According to r2SCAN meta-GGA, K3RbAl4As4O2 in P1 has an atomic volume of 23 Å³ per atom.

According to r2SCAN+D3(BJ)-ATM, SrTcO3 in C2/m has an atomic volume of 15 Å³ per atom.

At the PET-OMat-S (machine-learned potential) level, Cs2ZnSnTe2Se2 in C2 shows an atomic volume of 38 Å³ per atom.

At the rev-vdW-DF2 level, Fe8S4TeSe3 in I4mm shows an atomic volume of 17 Å³ per atom.